DFT results

compound & symmetry & theory & volume per atom [Å3/atom] \\
\hline
Ta$_2$AgAl & I4/mmm & HSE06 & 17 \\
PbSn2ZnSe4 & Cm & PBEsol & 27 \\
TaZr$_2$W$_3$C$_3$ & P3m1 & PBEsol & 14 \\
ordered Cd$_{0.5}$Hg$_{0.5}$Se$_{0.25}$S$_{0.25}$Te$_{0.5}$ & Pm & LDA & 29 \\